Simulation summary

Q: What does r2SCAN+rVV10 give for a sheet of InSe (two layers, turned 180°, Se over Se)?
A: The VBM depth below vacuum is 6.04 eV.

Task: estimate the PBE+rVV10L result for a sheet of Bi2Se2Te (two layers, turned 180°, Se over Bi).
Answer: VBM depth below vacuum 5.53 eV

Task: estimate the RPBE+D3 result for a sheet of Bi2Te3 (two layers, parallel, Te over a deeper Te).
Answer: VBM depth below vacuum 4.22 eV

Q: What does r²SCAN give for a two-dimensional crystal of InTe (180°-twisted bilayer with Te in the hollow position)?
A: The VBM depth below vacuum is 5.26 eV.

Q: What does rSCAN give for a two-dimensional crystal of GaS (bilayer, 180° twist, S on top of S)?
A: The VBM depth below vacuum is 6.40 eV.

Q: What does r2SCAN+rVV10 give for a sheet of MoSTe (two layers, turned 180°, S over Te) (remark: doubtful)?
A: The VBM depth below vacuum is 3.36 eV.

Task: estimate the vdW-DF2 result for a two-dimensional crystal of ScSbSeTe$_{2}$ (two monolayers stacked with a 180° twist, tellurium above selenium) (remark: doubtful: the smearing may have much effect on the result).
Answer: VBM depth below vacuum 5.85 eV

Q: What does vdW-DF-cx give for a two-dimensional crystal of LuTlPI (two monolayers in the same orientation, thallium above iodine) (remark: doubtful)?
A: The VBM depth below vacuum is 5.32 eV.